Calculated properties

## ZnCu$_{4}$Mg$_{5}$ (101) surface (P4/mmm), 9.2 Å slab
WC results
remark: doubtful: it includes the strain energy of another functional's geometry
surface energy per unit area: 1.24 J/m2

## Cd$_{2}$Th (10$\bar{1}$1) surface (P6/mmm), 8.0 Å slab
r2SCAN+SOC results
surface energy per unit area: 0.99 J/m2

## CoCr$_{2}$ (101) surface (I4/mmm), 9.4 Å slab
MACE-MPA-0 (machine-learned potential) results
surface energy per unit area: 2.73 J/m2

## Ga$_{2}$MgGeO$_{6}$ (010) surface (C2/c), 10.4 Å slab
HSE results
surface energy per unit area: 1.18 J/m2

## Cu$_{2}$Ag$_{5}$ (100) surface (C2/m), 9.5 Å slab
PET-OMAD-S (machine-learned potential) results
surface energy per unit area: 1.32 J/m2

## TlRuF$_{6}$ (11$\bar{2}$0) surface (R$\bar{3}$m), 7.7 Å slab
HSE results
remark: doubtful: it includes the strain energy of another functional's geometry
surface energy per unit area: 0.04 J/m2

## Mn$_{4}$TaHf$_{3}$ (110) surface (P4/mmm), 8.7 Å slab
GGA-PBEsol results
surface energy per unit area: 2.51 J/m2

## RhLaSb$_{2}$ (100) surface (P4/nmm), 13.1 Å slab
GGA-PBEsol results
surface energy per unit area: 0.89 J/m2